The reaction MgCp2 → Mg(C5H5)* + C5H5* (dissociative adsorption) on monoclinic HfO2(-111), bare (1.31 nm² cell) was studied in transition-state theory on r²SCAN+rVV10 (remark: this method missed its lab check on barriers; a lower path may exist), where its log10 of the rate constant (s⁻¹) for reaction from the adsorbed state at 100 °C equals 8.0, its log10 of the rate constant (s⁻¹) for reaction from the adsorbed state at 200 °C equals 9.0, its log10 of the rate constant (s⁻¹) for reaction from the adsorbed state at 300 °C equals 9.6 and its log10 of the rate constant (s⁻¹) for reaction from the adsorbed state at 400 °C equals 10.1.

The reaction O-H* + ZnEt2 → O-ZnEt* + C2H6 (first ligand exchange) on GaAs(110) with OH on every surface Ga and H on every surface As, one per atom (1.35 nm² cell) was studied in transition-state theory on rev-vdW-DF2//r²SCAN+rVV10 (remark: r2SCAN+rVV10 missed its lab check on barriers), where its log10 of the rate constant in s⁻¹ from the adsorbed state at 300 °C equals 6.1 and its log10 of the rate constant in s⁻¹ from the adsorbed state at 400 °C equals 7.0.

Within a mean-field microkinetic model on RPBE//rev-vdW-DF2 (worse than guessing on published processes), the thermal ALD process for TiN with TiF4 as the first precursor and N2H4 as the second reactant on N- and Ti-co-terminated TiN(100) (doses: 10 Pa for 2 s then 100 Pa for 10 s, with 5 s purges) (remark: this model missed its lab check; the model lacks some of a nitride's states, so a lack of growth may be false; no growth of TiN; that may be false, as this functional puts deposition too far uphill) is found to have a net N gain per ALD cycle at a substrate temperature of 400 °C of 0.00 atoms/nm² and a net Ti gain per ALD cycle at a substrate temperature of 400 °C of 0.00 atoms/nm².

(Mg, W) co-doped SrZrO3 perovskite (1 Mg and 1 W on Zr sites per 8 f.u.) (lowest arrangement found, stress-free, space group P-1, pseudocubic axes a ≤ b ≤ c, single domain at 0 K and fixed strain) was studied in PBEsol (remark: not checked against measurements), where its large-signal εr (E ∥ b, ±1 MV/cm) equals 48.6, its induced polarisation along the b axis at 1 MV/cm equals 4.21 μC/cm2 and its energy-storage density W at E = 1 MV/cm (E ∥ b) equals 2.02 J/cm³.